Calculated properties

BiO2 [Fm-3m] by PET-MAD-S 1.6 (machine-learned potential) -> K_0 111 GPa
LaCoInGa [Cmmm] by MACE-MPA-0 (machine-learned potential) -> K_0 65 GPa
Mg5S4Te [R3m] by PET-MAD-S 1.6 (machine-learned potential) -> K_0 52 GPa
B1 cadmium oxide by PBE+D3(BJ) -> K_0 136 GPa [measured: bulk modulus 140 GPa]